Vanadium on the Si site in 3C-silicon carbide (F-43m) (3C polytype, charge 0, spin 1/2, about D2d symmetry, nucleus: C with 4 Si at 1.88 to 1.89 Å, 4.75 Å from the atom with the most spin, mean of 4 alike) was studied in hybrid DFT (HSE06), where its isotropic ¹³C hyperfine coupling constant equals -0.91 MHz, its b(¹³C) (where A∥ = a + 2b) equals -0.09 MHz, its spin-up minus spin-down electron count in the atom's Voronoi cell equals -0.003 electrons and its spin-up minus spin-down p occupation in the atom's PAW sphere equals -0.002 electrons.